Co-Ir-Ga-Al compound CoIrGaAl [F-43m, no. 216] by r2SCAN → nearest neighbours (Co–Al) 2.55 Å, nearest neighbours (Co–Ga) 2.55 Å, nearest neighbours (Ir–Ga) 2.55 Å
FrSiH<sub>3</sub> [Pnma, no. 62] by r2SCAN → mean Bader basin volume (Fr) 45.3 Å³, mean Bader basin volume (Si) 23.6 Å³, mean Bader basin volume (H) 13.6 Å³
Pd-Au-Sn compound Pd<sub>8</sub>AuSn<sub>6</sub> [R-3, no. 148] by r2SCAN → states at Fermi level with spin-orbit coupling 0.38 per eV per atom
Ca-Au-Ga compound Ca<sub>2</sub>Au<sub>5</sub>Ga<sub>4</sub> [Fmmm, no. 69] by r2SCAN → quadrupole coupling size (Ga) 29.4 MHz, highest NQR line (Ga) 16.1 MHz